{"formula": "V4W5", "sg": "C2/m", "case": "(001) face, 13.0 Å film", "xc": "DFT-PBEsol", "surface energy per unit area [J/m2]": 3.92}
{"formula": "Sc6Al2O", "sg": "Fm-3m", "case": "substitutional sulfur on the oxygen site (S(O)), 1 in 4", "xc": "SevenNet-l3i5 (machine-learned potential)", "ΔE_sub [eV]": 3.19}
{"formula": "Mg3La3PdIn2", "sg": "P-62m", "xc": "DFT-PBEsol", "formation energy per atom [eV/atom]": -0.48}
{"formula": "La3IrPd2Sn3", "sg": "P-62m", "xc": "DFT-PBEsol", "volume [Å³ per atom]": 22.9}
{"formula": "Ba2Ta2O7", "sg": "Cmcm", "case": "substitutional potassium on the barium site (K(Ba)) (12-fold site), 1 in 8", "xc": "DFT (r2SCAN)", "unit-cell edge length a [Å]": 4.041, "b [Å]": 27.17, "lattice parameter c [Å]": 5.872, "mean dopant–neighbour distance over the 12 closest atoms [Å]": 2.875, "lattice volume change on a per-atom basis [%]": -0.929}
{"formula": "α-magnesium nitride", "case": "substitutional fluorine on the nitrogen site (F(N)) (site 1 of 2), 1 in 16", "xc": "hybrid DFT (HSE06)", "remark": "doubtful: it includes the strain energy of another functional's geometry", "ΔE_sub [eV]": -1.23}
{"formula": "TaMo3S4Se4", "sg": "P1", "xc": "rVV10", "average DOS within approximately ±0.4 eV of the Fermi level [states/eV per atom]": 0.324}
{"formula": "ruthenium diboride", "sg": "Pmmn", "xc": "BEEF-vdW", "average DOS within approximately ±0.4 eV of the Fermi level [states/eV per atom]": 0.254}